Relaxed structures from a DFT study of a kink in the B step (close-packed, with a triangular microfacet) on the (111) surface of Al (Fm-3m); unreconstructed, from the vicinal (13 15 7) surface with kinks 9.9 Å apart and terraces 8.2 Å wide

They can include metastable forms, forms that only their symmetry keeps from distorting, and reference structures, such as a clean host or a free molecule. Many lattices were held, and may come from another functional.

A slab (91 Al atoms), relaxed in PBEsol:
91
Lattice="10.2421 0 0 1.9696 8.2912 0 0 0 29.2" pbc="T T F"
Al 9.02 3.836 6.096
Al 6.318 4.462 6.302
Al 3.579 5.081 6.46
Al 11.054 5.637 6.576
Al 8.27 6.384 6.83
Al 5.533 7.02 7.002
Al 2.777 7.642 7.148
Al 10.266 8.247 7.299
Al 5.516 0.645 7.514
Al 2.761 1.28 7.695
Al 10.248 1.946 7.737
Al 7.467 2.555 8.033
Al 4.712 3.211 8.227
Al 1.963 3.85 8.416
Al 9.436 4.562 8.718
Al 6.672 5.221 8.932
Al 3.926 5.862 9.099
Al 11.421 6.506 9.248
Al 8.657 7.179 9.468
Al 5.896 7.83 9.659
Al 1.174 0.197 9.815
Al 8.679 0.847 9.96
Al 5.904 1.505 10.188
Al 3.144 2.154 10.376
Al 10.626 2.797 10.542
Al 7.866 3.454 10.755
Al 5.101 4.113 10.959
Al 2.341 4.764 11.139
Al 9.842 5.439 11.359
Al 7.075 6.099 11.569
Al 4.314 6.757 11.75
Al 11.808 7.407 11.92
Al 9.065 8.07 12.109
Al 4.333 0.438 12.311
Al 1.577 1.089 12.494
Al 9.065 1.741 12.671
Al 6.307 2.402 12.875
Al 3.542 3.054 13.066
Al 11.026 3.705 13.254
Al 8.272 4.363 13.456
Al 5.51 5.017 13.656
Al 2.748 5.672 13.845
Al 10.238 6.326 14.034
Al 7.484 6.979 14.222
Al 4.723 7.637 14.416
Al 0 0 14.6
Al 7.488 0.654 14.784
Al 4.728 1.312 14.978
Al 1.974 1.965 15.166
Al 9.463 2.619 15.355
Al 6.702 3.274 15.544
Al 3.94 3.928 15.744
Al 1.186 4.587 15.946
Al 8.67 5.237 16.134
Al 5.905 5.889 16.325
Al 3.147 6.55 16.529
Al 10.635 7.202 16.706
Al 7.879 7.853 16.889
Al 3.147 0.221 17.091
Al 0.403 0.884 17.28
Al 7.898 1.534 17.45
Al 5.136 2.192 17.631
Al 2.37 2.852 17.841
Al 9.871 3.527 18.061
Al 7.111 4.178 18.241
Al 4.346 4.837 18.445
Al 1.585 5.494 18.658
Al 9.068 6.137 18.824
Al 6.308 6.786 19.012
Al 3.532 7.444 19.24
Al 11.037 8.094 19.385
Al 6.316 0.461 19.541
Al 3.555 1.112 19.732
Al 0.791 1.785 19.952
Al 8.286 2.429 20.101
Al 5.539 3.07 20.268
Al 2.776 3.729 20.482
Al 10.249 4.441 20.784
Al 7.5 5.08 20.973
Al 4.745 5.736 21.167
Al 1.963 6.345 21.463
Al 9.451 7.011 21.505
Al 6.696 7.646 21.686
Al 1.946 0.045 21.901
Al 9.435 0.649 22.052
Al 6.679 1.271 22.198
Al 3.942 1.908 22.37
Al 1.158 2.655 22.624
Al 8.633 3.21 22.74
Al 5.893 3.83 22.898
Al 3.192 4.456 23.104

A slab (63 Al atoms), relaxed in PBEsol:
63
Lattice="10.2421 0 0 1.9696 8.2912 0 0 0 23.8" pbc="T T F"
Al 9.41 4.786 6.07
Al 6.71 5.408 6.29
Al 3.968 6.027 6.452
Al 11.444 6.573 6.549
Al 8.661 7.321 6.804
Al 5.919 7.954 6.981
Al 1.188 0.287 7.113
Al 8.686 0.891 7.268
Al 5.906 1.584 7.47
Al 3.149 2.22 7.653
Al 10.634 2.877 7.707
Al 7.854 3.481 8.001
Al 5.095 4.134 8.198
Al 2.343 4.78 8.39
Al 9.82 5.483 8.69
Al 7.06 6.136 8.912
Al 4.314 6.785 9.081
Al 11.817 7.423 9.221
Al 9.052 8.092 9.439
Al 4.32 0.46 9.631
Al 1.567 1.111 9.781
Al 9.079 1.759 9.929
Al 6.303 2.414 10.15
Al 3.54 3.065 10.344
Al 11.022 3.704 10.523
Al 8.262 4.351 10.734
Al 5.489 5.008 10.941
Al 2.728 5.659 11.131
Al 10.236 6.319 11.339
Al 7.473 6.972 11.548
Al 4.704 7.631 11.737
Al 0 0 11.9
Al 7.508 0.66 12.063
Al 4.739 1.32 12.252
Al 1.976 1.972 12.461
Al 9.484 2.632 12.669
Al 6.723 3.283 12.859
Al 3.949 3.941 13.066
Al 1.19 4.588 13.277
Al 8.672 5.226 13.456
Al 5.909 5.878 13.65
Al 3.132 6.532 13.871
Al 10.645 7.18 14.019
Al 7.891 7.832 14.169
Al 3.16 0.199 14.361
Al 0.395 0.868 14.579
Al 7.898 1.506 14.719
Al 5.152 2.155 14.888
Al 2.392 2.809 15.11
Al 9.869 3.511 15.41
Al 7.116 4.157 15.602
Al 4.357 4.81 15.799
Al 1.578 5.414 16.093
Al 9.063 6.071 16.147
Al 6.305 6.708 16.33
Al 3.526 7.4 16.532
Al 11.023 8.004 16.687
Al 6.293 0.337 16.819
Al 3.551 0.97 16.996
Al 0.768 1.718 17.251
Al 8.243 2.264 17.348
Al 5.502 2.884 17.51
Al 2.802 3.505 17.73
